DFT results

At the r2SCAN+rVV10 level, LiAu2Bi in Cmcm, #63 shows a calculated bandgap energy of 0.0 eV.
At the r2SCAN level, PrTiN2 in Pmmn, #59 (remark: 4f levels left out) shows a calculated bandgap energy of 0.0 eV.
According to HSE06, As8S3 in R32, #155 has a calculated bandgap energy of 2.6 eV.
At the HSE06 level, Sr3InP3 in Pnma, #62 shows a calculated bandgap energy of 1.5 eV.